DFT results

When neutral interstitial indium (In<sub>i</sub>) in InHf<sub>4</sub>C<sub>2</sub>As [P-6m2] (cell size N<sub>atoms</sub> = 32) is calculated with SCAN+rVV10, the electronic DOS in a window of about ±0.4 eV centered on the Fermi energy is 0.241 states/eV per atom.
We ran r2SCAN+SOC on Cu<sub>3</sub>AsSSe<sub>3</sub> [Cm] and found that its electronic DOS in a window of about ±0.4 eV centered on the Fermi energy is 0.308 states/eV per atom.
We ran PBEsol on a calcium substitutional on platinum (CaPt) in MoPt2-type Pt<sub>2</sub>W (Ca doping level: 25%) and found that its electronic DOS in a window of about ±0.4 eV centered on the Fermi energy is 0.734 states/eV per atom.
We ran BEEF-vdW on a silver substitutional on rhodium (AgRh) (site 2 of 5) in Rh<sub>14</sub>FeMo [P4/mmm] (sublattice concentration 1/28) and found that its electronic DOS in a window of about ±0.4 eV centered on the Fermi energy is 1.173 states/eV per atom, its electron spin polarization in an energy window around E<sub>F</sub> is 2.46 %, its net spin magnetic moment per cell is 6.652 μB and its maximum atom-resolved spin moment is 2.993 μB.